DFT results

La2Pd3ZnSn4 (C222), Ge substituting for Sn (site 1 of 3), 1 in 12 by rev-vdW-DF2 → DOS within ~0.4 eV of E<sub>F</sub> 0.430 states/eV per atom
Cd4HgSeTe4 (Imm2), (100) surface, 6.8 Å film by HSEsol → EA 3.80 eV